Hf2CSi(100) slab [Imm2, #44], 6.2 Å film
functional: SevenNet-0 (machine-learned potential)
surface energy γ: 1.90 J/m²

zinc blende SiGe(110) slab, 9.8 Å film, hydrogen-capped
functional: HSE06@PBE
electron affinity χ: 3.16 eV

Mo3ReS8 [Pmm2, #25], Se(S) defect (site 4 of 4), 1 in 16
functional: DFT (LDA)
density of states N(E) averaged over approximately EF ± 0.4 eV: 0.212 states/eV per atom

SnSiO4 [Cmmm], neutral O vacancy (3-fold site), 24-atom cell, from the pure elements
functional: DFT (PBEsol)
formation energy: 3.88 eV

Au5CuSn6(10-10) slab [P-3m1, #164], 3.7 Å film
functional: DFT (r2SCAN)
remark: doubtful: it includes the strain energy of another functional's geometry
surface energy γ: 0.56 J/m²

Ti2NbN3 [C2/m]
functional: SevenNet-0 (machine-learned potential)
lowest optical phonon frequency at Γ (imaginary shown as negative): 60.66 1/cm

WIrO4(100) slab [P-421m, #113], 6.9 Å film
functional: CHGNet 0.3.0 (machine-learned potential)
surface energy γ: 0.88 J/m²

tetragonal zircon BVO(110) slab, 7.8 Å film
functional: DFT (PBE)
electron affinity χ: 5.32 eV